DFT results

Calculations on WC-type MoN [P-6m2] with SCAN yield a total DOS at the Fermi energy of 0.531 states/eV per atom and a Fermi-surface average of vF of 6.513 10⁵ m/s.
Calculations on Ga4Al2P5As [Cm] (+2% biaxial strain in the (001) plane) with DFT (PBEsol) yield a mean atomic volume of 21.1 Å^3/atom.
With SCAN, we obtain for a sheet of GeSb2Te4 an E_vac − E_VBM of 5.01 eV.
Calculations on MoSn2 [P6222] (+0.8% biaxial strain in the (0001) plane) with DFT (PBEsol) yield an a-axis length of 5.220 Å, a c-axis lattice parameter of 7.375 Å, a crystallographic density Dx of 9.544 g/cc, an avg. NN distance rNN of 2.877 Å, a min. Sn–1NN distance of 2.877 Å and a d_max from Sn to its first coordination shell of 3.067 Å.
With DFT (PBE), we obtain for monoclinic Ti3NbO8 [P2/m] (+3% biaxial strain in (100), no Poisson relaxation) a strain-induced change in total energy of 24.92 meV atom⁻¹ and a mean in-plane stress σ∥ (positive = tensile) of 11.70 GPa.
Calculations on rhombohedral TaZr3N4 [R-3m] with WC (remark: doubtful: it includes the strain energy of another functional's geometry) yield a formation energy from the elements of -1.74 eV per atom.
Calculations on hexagonal NbSSe [P63mc] with PBE+D3(BJ) (remark: without LO-TO splitting) yield a highest phonon wavenumber at q = 0 (without LO–TO splitting) of 374 cm-1.
Calculations on tetragonal Ir2Pd [I4/mmm] (under biaxial strain of +0.8% in the (001) plane) with DFT-LDA yield an average DOS within approximately ±0.2 eV of the Fermi level of 1.256 states/eV per atom and a Fermi-surface average of vF of 4.190 10⁵ m/s.
With DFT (PBE), we obtain for trigonal Cr2WMoN4 [P3m1] (under biaxial strain of +0.8% in the (0001) plane) an average DOS within approximately ±0.4 eV of the Fermi level of 0.612 states/eV per atom, a strain-induced change in total energy of 2.240 meV atom⁻¹ and a mean in-plane stress σ∥ (positive = tensile) of 5.432 GPa.
Calculations on orthorhombic CaPbTi2O6 [Pmm2] with PBE+U (remark: doubtful: it relaxed to a cell whose proportions differ from the given one's by over 8%) yield a calculated direct band gap of 2.465 eV.
Calculations on ilmenite-type ZnGeO3 [R-3] with DFT (PBEsol) (remark: doubtful) yield an average Zn-site bond length (6 nearest neighbors) of 2.144 Å.
Calculations on rhombohedral Al2TeSe [R3m] with PBE+D3(BJ) yield a C13 of 10.77 GPa, a C33 of 33.57 GPa and a C44 of 9.16 GPa.